{"compound": "ScTiRhIr", "space_group": "F-43m, cubic", "method": "DFT-r2SCAN", "permittivity at 633 nm (ε1)": -0.12, "permittivity at 633 nm (ε2)": 15}
{"compound": "ScCu4Si2", "space_group": "R-3m, rhombohedral", "method": "DFT-r2SCAN", "permittivity at 633 nm (ε1)": -6.1, "permittivity at 633 nm (ε2)": 7.4}
{"compound": "AgAu5Zn6", "space_group": "Cmmm, orthorhombic", "method": "DFT-r2SCAN", "permittivity at 633 nm (ε1)": -12, "permittivity at 633 nm (ε2)": 10}
{"compound": "Y6Zn5Al", "space_group": "Cmmm, orthorhombic", "method": "DFT-r2SCAN", "permittivity at 633 nm (ε1)": 3.5, "permittivity at 633 nm (ε2)": 20}